Computed values

- K2CuCoCl6 (C2/m): r2SCAN+rVV10 density 3.06 g/cm^3, cohesive energy 3.36 eV/atom
- vanadium mononitride (I4<sub>1</sub>md, tetragonal): r2SCAN density 6.36 g/cm^3, signed distance to the hull of all other phases (positive above) 26 meV atom⁻¹, cohesive energy 6.06 eV/atom [measured: VN (B1 rock-salt, Fm-3m): density 6.102 g/cm³ (calculated from X-ray lattice constant); VN (rock-salt, Fm-3m): cohesive energy 6.25 eV per atom]
- Na2TeO3 (P63): r2SCAN calculated E<sub>gap</sub> 3.67 eV
- hexagonal KTi2(BO3)3 (P63/m): r2SCANh total magnetic moment per atom 0.00 μ_B/atom
- La<sub>2</sub>SeCl<sub>2</sub>F<sub>2</sub> (R-3m, rhombohedral): HSE06 calculated E<sub>gap</sub> 3.67 eV
- LiRuO<sub>3</sub> (R3c, rhombohedral): r2SCAN+rVV10 V/N 9.5 Å^3/atom
- AlCrV<sub>2</sub>O<sub>6</sub> (R3, rhombohedral): r2SCAN+U enthalpy of formation -2.69 eV/atom
- Ba<sub>4</sub>NiRe<sub>2</sub>O<sub>12</sub> (R3m, rhombohedral): r2SCAN+U (remark: the magnetic order is undecided) maximum atomic magnetic moment μ<sub>max</sub> 1.67 μB, magnetic polarization J 0.09 T, lowest energy among non-FM spin configurations, referenced to FM 0.0 meV per magnetic atom
- TmAuIn (P-62m): r2SCAN (remark: 4f moments left out) total magnetic moment per atom 0.00 μ_B/atom
- Li<sub>2</sub>Zn<sub>3</sub>O<sub>4</sub> (P-4m2, tetragonal): r2SCAN V/N 10.6 Å^3/atom
- (CNCl)<sub>3</sub>(CCl<sub>4</sub>) (R3, rhombohedral): r2SCAN+rVV10 calculated smallest direct gap 4.89 eV
- Tl3TaS4 (P63): r2SCAN total magnetic moment per atom 0.00 μ_B/atom
- Mg2Pb (Fm-3m): r2SCAN shear modulus 33 GPa, elastic modulus 78 GPa [measured: shear modulus 28.4 GPa (Voigt average from measured stiffnesses), Young's modulus 68.2 GPa]
- Mn3Fe (P63/mmc): PBE density 8.65 g/cm^3, signed distance to the hull of all other phases (positive above) 51 meV atom⁻¹, cohesive energy 4.11 eV/atom, total DOS at the Fermi energy 1.16 per eV per atom
- Sr<sub>2</sub>Pb(PO<sub>4</sub>)<sub>2</sub> (R3m, rhombohedral): r2SCAN+rVV10 enthalpy of formation -2.85 eV/atom
- GdAcO<sub>3</sub> (Pnma, orthorhombic): r2SCAN bulk modulus 135 GPa
- BaInI<sub>3</sub> (R3c, rhombohedral): r2SCAN+rVV10 calculated E<sub>gap</sub> 2.96 eV
- Li<sub>5</sub>GeN<sub>3</sub> (Imm2, orthorhombic), start: r²SCAN: G₀W₀@r2SCAN minimum direct G0W0 band gap (r2SCAN starting point) 3.60 eV, direct QP gap minus fundamental QP gap (G_0W_0 from r2SCAN) 0.00 eV
- CoPt2Hf3Se12 (P-31m): r2SCAN+rVV10 V/N 22.4 Å^3/atom
- YCrFeGe<sub>2</sub> (I-4m2, tetragonal), double counting: fixed, kelvin: 600: PBEsol+DMFT at 600 K with a fixed double counting relative DMFT spectral weight of the magnetic ions at the poorer gap edge (taken as 0 for no gap or a gap set by a wide band) 0.0 %
- SrGeOSe<sub>2</sub> (P2<sub>1</sub>2<sub>1</sub>2<sub>1</sub>, orthorhombic): HSE06+D3 total magnetic moment per atom 0.00 μ_B/atom
- VZnAl<sub>2</sub> (P4/mmm, tetragonal): r2SCAN density 5.03 g/cm^3, cohesive energy 3.54 eV/atom
- Rb<sub>3</sub>MgH<sub>5</sub> (I4/mcm, tetragonal): PBE calculated E<sub>gap</sub> 3.04 eV
- AgSnF<sub>8</sub> (Cm, monoclinic): PBE density 3.43 g/cm^3, signed distance to the hull of all other phases (positive above) 22 meV atom⁻¹, cohesive energy 3.06 eV/atom